SevenNet-0 (machine-learned potential) predicts that Ca2SbPSe6 (Fm-3m) has a lowest optical phonon at the zone centre (negative if imaginary) of -148.0 cm⁻¹. DFT-r2SCAN gives ScAlN₂ (R3̄m) an energy relative to the R-3m order with 25% unlike pairs of -4.693 meV/atom.